Relaxed structures from a DFT study of the aqueous equilibrium [Co(C10H13N2O8)(H2O)]⁻ ⇌ [Co(C10H12N2O8)(H2O)]²⁻ + H⁺; ligand, in any protonation state: ethylenediaminetetraacetate

They can include metastable forms and fragments. Learned potentials proposed many of the starting structures.

A dissolved species (10 C, 1 Co, 15 H, 2 N and 9 O atoms, charge -1, quartet), relaxed in B3LYP-D4 in a continuum of water:
37
pbc="F F F"
Co 1.145 0.42 0.147
O -1.823 2.646 -3.298
C -0.928 1.9 -2.658
O 0.256 1.918 -2.946
C -1.588 1.1 -1.56
N -0.821 -0.021 -1.001
C -0.502 -1.033 -2.028
C 0.832 -1.755 -1.823
O 1.655 -1.264 -0.987
O 1.049 -2.768 -2.521
C -1.65 -0.602 0.094
C -0.87 -1.486 1.055
N 0.208 -0.731 1.725
C 1.273 -1.58 2.274
C 2.634 -0.868 2.261
O 2.786 0.068 1.406
O 3.522 -1.267 3.041
C -0.299 0.241 2.713
C -0.407 1.681 2.199
O 0.211 1.97 1.119
O -1.057 2.498 2.88
H -1.798 1.824 -0.757
H -2.568 0.763 -1.942
H -1.306 -1.783 -2.11
H -0.419 -0.552 -3.012
H -2.106 0.229 0.647
H -2.48 -1.187 -0.339
H -0.418 -2.334 0.525
H -1.577 -1.903 1.793
H 1.045 -1.933 3.293
H 1.387 -2.467 1.634
H -1.276 -0.074 3.114
H 0.393 0.285 3.567
O 2.232 1.723 -1.14
H 3.024 1.299 -1.505
H -1.375 3.208 -3.96
H 1.617 1.836 -1.901

A dissolved species (10 C, 1 Co, 15 H, 2 N and 9 O atoms, charge -1, quartet), relaxed in B3LYP-D4 in a continuum of water:
37
pbc="F F F"
Co 0.743 0.683 0.621
O -0.465 -1.433 3.111
C -0.494 -2.353 2.312
O -0.467 -3.628 2.688
C -0.545 -2.236 0.807
N -0.861 -0.903 0.277
C -2.146 -0.383 0.801
C -2.042 0.953 1.538
O -0.927 1.564 1.521
O -3.075 1.378 2.099
C -0.881 -1 -1.208
C -0.814 0.367 -1.866
N 0.432 1.067 -1.5
C 1.616 0.519 -2.192
C 2.429 -0.49 -1.375
O 2.256 -0.498 -0.109
O 3.249 -1.209 -1.978
C 0.347 2.528 -1.624
C 1.288 3.237 -0.641
O 1.596 2.596 0.42
O 1.657 4.4 -0.9
H 0.447 -2.545 0.441
H -1.264 -2.991 0.443
H -2.62 -1.107 1.477
H -2.86 -0.235 -0.024
H -0.027 -1.615 -1.521
H -1.792 -1.527 -1.541
H -0.897 0.246 -2.96
H -1.66 0.987 -1.539
H 1.337 0.064 -3.156
H 2.315 1.339 -2.419
H 0.543 2.875 -2.652
H -0.671 2.847 -1.354
O 1.48 0.426 2.642
H 0.828 -0.197 3.027
H 2.329 -0.042 2.672
H -0.384 -3.686 3.66

A dissolved species (10 C, 1 Co, 13 H, 2 N and 8 O atoms, charge -1, quartet), relaxed in B3LYP-D4 in a continuum of water:
34
pbc="F F F"
Co -0.979 0.748 -0.423
O -2.816 0.614 0.556
C -2.768 0.107 1.728
O -3.741 0.016 2.501
C -1.392 -0.366 2.225
N -0.507 -0.771 1.118
C -0.817 -2.125 0.638
C -1.32 -2.151 -0.783
O -1.498 -1.148 -1.46
O -1.555 -3.371 -1.231
C 0.938 -0.578 1.386
C 1.705 -0.431 0.077
N 1.198 0.712 -0.713
C 1.369 0.559 -2.165
C 0.278 1.303 -2.946
O -0.831 1.496 -2.338
O 0.502 1.631 -4.126
C 1.705 2.011 -0.229
C 0.739 2.783 0.675
O -0.486 2.429 0.667
O 1.193 3.741 1.332
H -1.516 -1.169 2.968
H -0.941 0.497 2.736
H -1.591 -2.6 1.262
H 0.063 -2.786 0.693
H 1.35 -1.422 1.965
H 1.05 0.325 2
H 1.587 -1.341 -0.527
H 2.781 -0.319 0.293
H 1.259 -0.504 -2.426
H 2.365 0.885 -2.509
H 2.667 1.89 0.294
H 1.894 2.673 -1.088
H -1.884 -3.339 -2.151

A dissolved species (10 C, 1 Co, 15 H, 2 N and 9 O atoms, charge -1, quartet), relaxed in B3LYP-D4 in a continuum of water:
37
pbc="F F F"
Co 0.888 0.785 -0.037
O 2.877 0.813 -0.725
C 3.299 -0.264 -1.266
O 4.462 -0.443 -1.679
C 2.302 -1.428 -1.348
N 0.912 -0.952 -1.354
C 0.499 -0.462 -2.684
C -0.218 0.892 -2.678
O -0.084 1.624 -1.639
O -0.847 1.228 -3.699
C -0.048 -1.914 -0.78
C -1.301 -1.205 -0.295
N -1 -0.211 0.771
C -2.168 0.67 0.899
C -2.07 1.754 1.946
O -1.061 2.105 2.534
O -3.254 2.32 2.157
C -0.658 -0.878 2.05
C 0.769 -0.63 2.541
O 1.565 0.004 1.779
O 1.074 -1.087 3.664
H 2.532 -2.061 -2.22
H 2.465 -2.035 -0.445
H 1.392 -0.314 -3.311
H -0.131 -1.203 -3.202
H 0.445 -2.428 0.055
H -0.332 -2.682 -1.52
H -1.785 -0.676 -1.127
H -2.027 -1.949 0.075
H -3.085 0.09 1.112
H -2.339 1.185 -0.06
H -0.776 -1.969 1.953
H -1.347 -0.576 2.85
O 1.058 2.721 0.92
H 0.779 3.449 0.342
H 0.376 2.674 1.622
H -3.163 3.051 2.799

A dissolved species (10 C, 1 Co, 17 H, 2 N and 10 O atoms, charge -1, quartet), relaxed in B3LYP-D4 in a continuum of water:
40
pbc="F F F"
Co 0.921 -0.227 -0.451
O 1.19 1.499 0.658
C 0.603 1.581 1.802
O 0.494 2.63 2.451
C 0.062 0.28 2.399
N -0.113 -0.821 1.428
C 0.166 -2.147 2.032
C 1.473 -2.331 2.821
O 2.534 -1.754 2.43
O 1.413 -3.098 3.809
C -1.512 -0.883 0.92
C -1.936 0.353 0.148
N -1.073 0.689 -1.021
C -1.438 -0.085 -2.226
C -0.889 -1.515 -2.265
O 0.119 -1.783 -1.526
O -1.427 -2.324 -3.042
C -1.222 2.141 -1.288
C -0.096 2.79 -2.085
O 1.049 2.999 -1.453
O -0.24 3.17 -3.235
H 0.802 -0.008 3.157
H -0.875 0.497 2.938
H 0.177 -2.891 1.219
H -0.659 -2.42 2.71
H -1.604 -1.789 0.31
H -2.208 -0.995 1.772
H -2.981 0.219 -0.181
H -1.929 1.216 0.824
H -2.532 -0.109 -2.361
H -1.011 0.415 -3.108
H -1.261 2.665 -0.325
H -2.165 2.336 -1.822
O 2.761 -1.073 -0.001
O 1.825 0.408 -2.353
H 3.011 -1.846 -0.529
H 2.295 1.256 -2.322
H 2.71 -1.375 0.97
H 2.478 -0.238 -2.666
H 1.086 2.568 -0.54

A dissolved species (10 C, 1 Co, 15 H, 2 N and 9 O atoms, charge -1, quartet), relaxed in B3LYP-D4 in a continuum of water:
37
pbc="F F F"
Co -0.883 0.32 1.054
O -0.587 -1.574 1.819
C -0.959 -2.564 1.101
O -0.805 -3.76 1.415
C -1.7 -2.23 -0.197
N -1.373 -0.888 -0.704
C -2.543 -0.216 -1.281
C -3.495 0.272 -0.18
O -2.983 0.458 0.975
O -4.688 0.489 -0.472
C -0.192 -0.906 -1.593
C 0.611 0.38 -1.485
N 1.01 0.665 -0.084
C 2.016 -0.251 0.455
C 3.395 -0.205 -0.179
O 3.769 0.573 -1.034
O 4.186 -1.149 0.34
C 1.35 2.084 0.109
C 0.103 2.966 0.219
O 0.234 4.195 0.037
O -0.986 2.386 0.526
H -2.771 -2.277 0.055
H -1.515 -3.01 -0.952
H -3.087 -0.862 -1.991
H -2.213 0.678 -1.832
H -0.489 -1.067 -2.643
H 0.433 -1.763 -1.308
H 1.489 0.322 -2.147
H 0.005 1.229 -1.829
H 2.15 -0.046 1.529
H 1.66 -1.288 0.39
H 1.998 2.471 -0.692
H 1.898 2.192 1.058
O -0.369 1.061 3.01
H 0.197 0.474 3.537
H 5.074 -1.095 -0.063
H 0.06 1.931 3.038

A dissolved species with 12 outer waters (10 C, 1 Co, 37 H, 2 N and 20 O atoms, charge -1, quartet), relaxed in B3LYP-D4 in a continuum of water:
70
pbc="F F F"
Co -0.001 0.283 -0.368
O -1.798 -0.184 0.623
C -1.658 -0.698 1.779
O -2.61 -0.975 2.545
C -0.228 -0.934 2.268
N 0.703 -1.158 1.148
C 0.597 -2.527 0.615
C -0.035 -2.586 -0.758
O -0.268 -1.571 -1.419
O -0.292 -3.788 -1.184
C 2.1 -0.755 1.437
C 2.833 -0.421 0.145
N 2.146 0.661 -0.597
C 2.39 0.629 -2.045
C 1.195 1.158 -2.837
O 0.058 1.137 -2.261
O 1.378 1.53 -4.018
C 2.405 1.995 -0.021
C 1.323 2.483 0.937
O 0.156 1.989 0.798
O 1.624 3.361 1.776
H -0.209 -1.762 2.993
H 0.067 -0.018 2.799
H 0.015 -3.173 1.29
H 1.59 -2.995 0.526
H 2.641 -1.552 1.974
H 2.073 0.118 2.102
H 2.863 -1.306 -0.505
H 3.876 -0.142 0.374
H 2.517 -0.416 -2.365
H 3.303 1.175 -2.333
H 3.384 2.029 0.481
H 2.432 2.743 -0.828
H -0.77 -3.774 -2.109
O -5.039 -1.863 1.594
H -5.008 -2.825 1.708
H -4.183 -1.537 1.962
O -2.067 2.694 2.268
H -1.308 2.412 1.704
H -2.622 1.905 2.36
O 0.022 3.271 4.035
H 0.602 3.39 3.245
H -0.842 3.045 3.628
O -1.56 -3.795 -3.386
H -2.185 -3.009 -3.366
H -0.981 -3.647 -4.149
O -2.312 -1.868 5.127
H -2.375 -1.575 4.187
H -2.168 -2.824 5.076
O 3.839 1.609 -5.241
H 4.163 0.697 -5.275
H 2.974 1.548 -4.769
O 3.552 2.186 3.572
H 3.023 2.668 2.907
H 2.87 1.759 4.136
O -3.249 -1.74 -3.296
H -2.824 -0.894 -3.584
H -3.572 -1.534 -2.385
O 1.379 1.126 5.039
H 0.805 1.879 4.744
H 1.45 1.224 6
O -2.162 0.711 -3.87
H -1.421 0.875 -3.244
H -1.757 0.926 -4.738
O -4.053 -0.838 -0.829
H -3.242 -0.541 -0.355
H -4.552 -1.302 -0.123
O -0.505 1.437 -6.009
H -0.665 2.335 -6.336
H 0.175 1.541 -5.298

A dissolved species with 12 outer waters (10 C, 1 Co, 37 H, 2 N and 20 O atoms, charge -1, quartet), relaxed in B3LYP-D4 in a continuum of water:
70
pbc="F F F"
Co -0.062 -0.126 0.227
O -1.998 -0.11 1.014
C -2.119 -0.614 2.178
O -3.163 -0.548 2.863
C -0.877 -1.273 2.779
N 0.069 -1.721 1.742
C -0.336 -3.008 1.152
C -0.685 -2.919 -0.316
O -0.61 -1.855 -0.943
O -1.063 -4.044 -0.84
C 1.49 -1.705 2.169
C 2.406 -1.564 0.961
N 2.113 -0.315 0.22
C 2.471 -0.373 -1.206
C 1.57 0.531 -2.048
O 0.406 0.766 -1.591
O 1.994 0.946 -3.149
C 2.664 0.887 0.878
C 1.631 1.802 1.531
O 0.399 1.523 1.39
O 2.061 2.795 2.163
H -1.174 -2.09 3.454
H -0.394 -0.496 3.39
H -1.216 -3.42 1.671
H 0.459 -3.763 1.254
H 1.747 -2.622 2.726
H 1.627 -0.856 2.852
H 2.255 -2.408 0.275
H 3.459 -1.591 1.29
H 2.301 -1.394 -1.577
H 3.529 -0.124 -1.384
H 3.401 0.608 1.647
H 3.205 1.504 0.145
H -1.325 -3.981 -1.845
O -1.897 2.062 -2.441
H -2.546 1.836 -1.737
H -1.048 1.666 -2.146
O 4.463 0.333 -4.188
H 3.583 0.516 -3.778
H 4.532 -0.633 -4.194
O -3.406 -1.625 5.379
H -3.295 -1.268 4.465
H -3.825 -2.489 5.253
O -0.506 -1.672 -3.784
H -0.471 -1.556 -2.814
H -0.996 -0.882 -4.127
O -1.763 -3.959 -3.29
H -1.367 -4.689 -3.791
H -1.337 -3.125 -3.638
O 0.28 4.803 2.916
H 0.954 4.14 2.643
H -0.521 4.245 3.015
O 4.749 3.32 2.374
H 4.793 4.246 2.651
H 3.783 3.128 2.293
O -1.764 0.564 -4.762
H -1.973 1.07 -3.94
H -0.953 1.016 -5.093
O -1.534 2.68 3.07
H -0.932 2.225 2.441
H -2.448 2.494 2.763
O 0.617 1.868 -5.316
H 1.099 1.558 -4.509
H 1.147 1.549 -6.061
O -4.199 2.003 2.365
H -3.981 1.067 2.577
H -4.195 2.009 1.386
O -3.708 1.41 -0.403
H -3.142 0.777 0.111
H -4.43 0.872 -0.762

A dissolved species with 12 outer waters (10 C, 1 Co, 39 H, 2 N and 21 O atoms, charge -1, quartet), relaxed in B3LYP-D4 in a continuum of water:
73
pbc="F F F"
Co -0.208 -0.268 0.078
O -2.877 2.129 -3.204
C -2.221 1.12 -2.678
O -1.14 0.736 -3.112
C -2.958 0.525 -1.498
N -2.309 -0.6 -0.81
C -2.235 -1.796 -1.671
C -1.012 -2.676 -1.431
O -0.075 -2.211 -0.706
O -0.991 -3.795 -1.989
C -3.088 -0.87 0.433
C -2.337 -1.695 1.468
N -1.093 -1.021 1.902
C -0.096 -1.934 2.474
C 1.328 -1.426 2.252
O 1.51 -0.603 1.292
O 2.239 -1.866 2.986
C -1.337 0.143 2.774
C -1.306 1.493 2.06
O -0.894 1.521 0.853
O -1.663 2.495 2.713
H -3.09 1.347 -0.782
H -3.971 0.252 -1.85
H -3.143 -2.416 -1.574
H -2.17 -1.49 -2.723
H -3.367 0.098 0.868
H -4.029 -1.389 0.179
H -2.071 -2.68 1.065
H -3.008 -1.867 2.328
H -0.262 -2.118 3.548
H -0.157 -2.904 1.96
H -2.298 0.048 3.306
H -0.556 0.196 3.546
O 0.936 0.532 -1.485
H 1.686 -0.063 -1.78
H -2.277 2.643 -3.857
H 0.297 0.6 -2.23
O 1.245 -5.286 -2.45
H 1.123 -6.143 -2.016
H 0.418 -4.776 -2.25
O -1.747 3.781 -0.529
H -1.445 2.934 -0.125
H -1.677 4.41 0.222
O 2.09 2.308 1.865
H 2.079 2.599 0.929
H 1.835 1.37 1.817
O -1.281 3.589 -4.616
H -0.732 3.087 -5.239
H -0.669 3.857 -3.875
O 3.082 -0.93 -2.094
H 3.575 -0.516 -1.349
H 2.894 -1.842 -1.758
O -1.384 5.074 1.914
H -1.481 4.142 2.239
H -2.135 5.554 2.294
O 0.09 4.372 -2.434
H 0.875 3.92 -2.056
H -0.608 4.206 -1.748
O 3.997 0.092 0.309
H 3.118 -0.143 0.696
H 4.052 1.056 0.394
O 2.414 -3.296 -0.859
H 1.51 -2.932 -0.7
H 2.226 -4.077 -1.424
O 4.94 -1.421 2.52
H 4.87 -0.849 1.729
H 3.993 -1.597 2.726
O 2.036 2.957 -0.927
H 2.941 2.955 -1.274
H 1.671 2.066 -1.156
O 1.762 -3.682 4.997
H 2.643 -3.994 5.25
H 1.926 -3.032 4.272

A dissolved species with 12 outer waters (10 C, 1 Co, 39 H, 2 N and 21 O atoms, charge -1, quartet), relaxed in B3LYP-D4 in a continuum of water:
73
pbc="F F F"
Co 0.041 -0.299 0.535
O -2.635 1.579 -2.968
C -1.892 0.689 -2.352
O -0.734 0.439 -2.67
C -2.627 0.036 -1.203
N -1.886 -1.011 -0.484
C -1.547 -2.154 -1.36
C -0.063 -2.498 -1.411
O 0.719 -1.939 -0.584
O 0.301 -3.347 -2.262
C -2.706 -1.439 0.682
C -1.886 -2.178 1.725
N -0.807 -1.322 2.265
C 0.3 -2.085 2.859
C 1.636 -1.353 2.723
O 1.717 -0.48 1.796
O 2.573 -1.676 3.483
C -1.311 -0.273 3.174
C -1.509 1.089 2.512
O -0.954 1.281 1.386
O -2.167 1.962 3.125
H -2.876 0.843 -0.499
H -3.587 -0.348 -1.596
H -2.069 -3.064 -1.026
H -1.885 -1.975 -2.389
H -3.162 -0.543 1.124
H -3.536 -2.085 0.346
H -1.42 -3.068 1.281
H -2.555 -2.522 2.532
H 0.118 -2.341 3.915
H 0.417 -3.03 2.307
H -2.252 -0.582 3.657
H -0.583 -0.104 3.981
O 1.047 1.066 -0.723
H 2.004 0.89 -0.898
H -2.075 2.13 -3.632
H 0.592 0.984 -1.583
O 3.438 -1.991 -1.032
H 2.479 -1.991 -0.797
H 3.451 -2.527 -1.855
O 2.847 -3.627 -3.223
H 2.849 -3.198 -4.092
H 1.919 -3.531 -2.892
O -1.408 -4.338 -4.165
H -0.827 -3.964 -3.459
H -2.27 -3.924 -4.012
O 5.165 -0.908 3.058
H 4.229 -1.184 3.234
H 5.525 -0.67 3.925
O -2.35 4.512 2.058
H -3.296 4.72 2.02
H -2.307 3.598 2.435
O 0.393 3.994 -2.501
H -0.079 3.772 -1.665
H 1.25 3.511 -2.491
O -1.21 3.446 -0.304
H -1.077 2.631 0.23
H -1.613 4.051 0.353
O -1.219 3.124 -4.463
H -0.686 2.651 -5.12
H -0.567 3.455 -3.779
O -3.411 1.424 5.517
H -3.695 2.29 5.844
H -2.957 1.617 4.661
O 3.724 0.712 -1.133
H 3.705 -0.277 -1.198
H 3.941 0.897 -0.184
O 3.928 1.114 1.559
H 4.573 0.554 2.044
H 3.092 0.598 1.671
O 2.883 2.749 -2.839
H 3.237 2.042 -2.254
H 3.6 3.395 -2.916

A dissolved species with 12 outer waters (10 C, 1 Co, 39 H, 2 N and 21 O atoms, charge -1, quartet), relaxed in B3LYP-D4 in a continuum of water:
73
pbc="F F F"
Co -0.438 0.002 -0.462
O -1.154 -1.915 -0.77
C -1.847 -2.181 -1.806
O -2.271 -3.32 -2.095
C -2.19 -1.052 -2.781
N -1.733 0.302 -2.411
C -0.88 0.899 -3.439
C 0.511 0.33 -3.365
O 0.858 -0.386 -2.434
O 1.318 0.694 -4.336
C -2.843 1.204 -2.046
C -3.388 0.87 -0.674
N -2.343 0.967 0.367
C -1.967 2.365 0.653
C -0.724 2.855 -0.089
O 0.117 1.976 -0.47
O -0.542 4.084 -0.222
C -2.731 0.236 1.579
C -1.537 -0.374 2.295
O -0.457 -0.475 1.643
O -1.684 -0.798 3.47
H -3.283 -1.067 -2.922
H -1.757 -1.345 -3.749
H -1.282 0.777 -4.46
H -0.783 1.979 -3.258
H -3.66 1.146 -2.787
H -2.467 2.236 -2.068
H -3.775 -0.158 -0.668
H -4.235 1.541 -0.442
H -1.708 2.458 1.719
H -2.808 3.053 0.466
H -3.31 0.859 2.28
H -3.373 -0.612 1.299
O 1.813 -0.334 0.01
H 2.272 0.445 -4.091
H 2.056 -0.488 0.947
H 2.301 -1.001 -0.525
O 2.186 4.311 -1.045
H 1.234 4.248 -0.805
H 2.644 4.447 -0.185
O -0.243 -3.206 3.572
H -0.114 -3.36 2.606
H -0.725 -2.349 3.617
O 1.733 2.281 2.003
H 1.313 2.067 1.149
H 1.958 1.41 2.391
O -4.113 -0.657 4.732
H -4.04 -1.269 5.478
H -3.236 -0.71 4.277
O 3.416 4.354 1.483
H 4.328 4.041 1.389
H 2.894 3.552 1.737
O 0.177 -3.657 0.85
H -0.308 -3.015 0.271
H 1.112 -3.541 0.624
O 2.263 -2.593 4.446
H 2.865 -3.282 4.127
H 1.358 -2.89 4.162
O 3.699 0.217 -3.37
H 3.633 0.868 -2.612
H 4.503 0.444 -3.862
O 3.317 1.728 -1.203
H 2.729 1.117 -0.707
H 2.853 2.597 -1.22
O -1.386 -5.511 -0.652
H -0.75 -5.078 -0.049
H -1.734 -4.749 -1.173
O 1.975 -0.403 2.774
H 2.21 -1.146 3.377
H 1.021 -0.54 2.551
O 3.361 -1.987 -1.612
H 3.579 -1.304 -2.284
H 4.209 -2.206 -1.196

A dissolved species with 12 outer waters (10 C, 1 Co, 39 H, 2 N and 21 O atoms, charge -1, quartet), relaxed in B3LYP-D4 in a continuum of water:
73
pbc="F F F"
Co -0.063 -0.158 0.43
O -0.892 -2.047 0.463
C -1.584 -2.438 -0.527
O -1.889 -3.64 -0.725
C -2.107 -1.407 -1.526
N -1.527 -0.054 -1.418
C -0.752 0.299 -2.609
C 0.588 -0.383 -2.585
O 1.04 -0.831 -1.535
O 1.233 -0.425 -3.721
C -2.524 0.99 -1.102
C -2.946 0.913 0.35
N -1.791 1.071 1.259
C -1.301 2.461 1.323
C -0.001 2.737 0.573
O 0.674 1.753 0.133
O 0.353 3.934 0.458
C -2.096 0.545 2.596
C -0.843 0.087 3.327
O 0.148 -0.235 2.596
O -0.855 -0.002 4.573
H -3.199 -1.37 -1.383
H -1.949 -1.814 -2.535
H -1.28 0.071 -3.551
H -0.541 1.38 -2.607
H -3.414 0.899 -1.749
H -2.069 1.967 -1.314
H -3.4 -0.066 0.554
H -3.713 1.681 0.553
H -1.101 2.738 2.369
H -2.063 3.168 0.96
H -2.657 1.268 3.21
H -2.723 -0.353 2.491
O 2.201 -1.034 0.825
H 2.198 -0.771 -3.573
H 2.371 -1.274 1.756
H 2.213 -1.895 0.345
O 4.145 0.044 -0.932
H 3.534 -0.326 -0.257
H 3.744 0.921 -1.15
O 3.651 -1.156 -3.305
H 3.868 -0.77 -2.409
H 3.729 -2.117 -3.196
O 1.921 2.48 -4.197
H 1.621 1.574 -4.374
H 2.206 2.444 -3.253
O 1.99 -1.919 3.498
H 2.4 -1.746 4.357
H 1.3 -1.215 3.369
O 2.858 4.766 -0.264
H 1.941 4.502 -0.001
H 2.745 5.555 -0.815
O 2.735 2.313 -1.559
H 2.984 3.205 -1.227
H 1.963 2.078 -0.986
O -0.003 -3.711 2.505
H -0.361 -3.082 1.838
H 0.736 -3.227 2.926
O -3.014 0.807 6.051
H -2.828 0.493 6.947
H -2.238 0.51 5.513
O -3.083 -4.549 -3.02
H -2.645 -4.192 -2.209
H -2.351 -4.805 -3.6
O 0.347 -5.125 0.116
H 0.368 -4.809 1.047
H -0.482 -4.717 -0.224
O -1.176 6.055 1.311
H -0.649 5.28 0.998
H -1.25 6.629 0.535
O 2.233 -3.301 -0.8
H 1.555 -3.964 -0.52
H 1.766 -2.687 -1.394
